Simulation summary

Ca2PdO3 (Immm); hybrid DFT (HSE06); calculated Eg 2.0 eV
Sr₂Ag₇Al₃ (P2/m); DFT (r2SCAN); mean Bader charge on strontium atoms 1.40 e; mean Bader charge on silver atoms -0.70 e; mean Bader charge on aluminum atoms 0.69 e
TiMnFeSn (F-43m); DFT (r2SCAN); mean atomic volume 16 Å³ per atom
C₁₄H₁₀N₂O₄S (P1̄); r2SCAN+rVV10 shifted to the HSE06 gap; absorption threshold for vertical transitions at α = 1 μm⁻¹ 3.05 eV; calculated excess of the optical onset over the energy gap 0.01 eV; absorption threshold for vertical transitions at α = 10 μm⁻¹ 3.13 eV; α_direct at λ = 589 nm 0.00 per μm; ideal solar cell efficiency for a 0.5 μm thick absorber with direct absorption only 4.0 %
Sc2ZrGa3 (Cmmm); DFT (r2SCAN); calculated Eg 0.0 eV
MnCu₃Au₁₂ (P4/mmm); DFT (r2SCAN); Mn spin moment magnitude (with SOC) 4.36 μ_B
CoGa₂Al₆ (Immm); DFT (r2SCAN); electric field gradient Vzz at Co -0.75 ×10²¹ V/m²; EFG asymmetry (Co) 0.35; size of the Co NMR quadrupolar coupling CQ 7.64 MHz; frequency of the uppermost Co NQR line 1.62 MHz; electric field gradient Vzz at Ga 0.15 ×10²¹ V/m²; EFG asymmetry (Ga) 0.44
Sc6PtAu5 (Immm); DFT (r2SCAN); reflectance at a wavelength of 450 nm 24 %; reflectance at a wavelength of 550 nm 32 %; reflectance at a wavelength of 633 nm 53 %; reflectance at a wavelength of 650 nm 56 %
MgHf₂N₃ (Pnma); DFT (r2SCAN); Hf 5d orbital occupancy per atom 2.3; band center ε_5d − EF of occupied Hf states -4.91 eV; N 2p orbital occupancy per atom 4.4; band center ε_2p − EF of occupied N states -4.91 eV
Pd₇Ag₅ (Pmm2); DFT (r2SCAN); mean atomic volume 16 Å³ per atom
Ca3GeCl8 (R-3m); r2SCAN+rVV10; mean Bader charge on calcium atoms 1.60 e; mean Bader charge on germanium atoms 1.19 e; mean Bader charge on chlorine atoms -0.75 e
UNi₂In (Fm3̄m); DFT (r2SCAN); mean atomic volume 17 Å³ per atom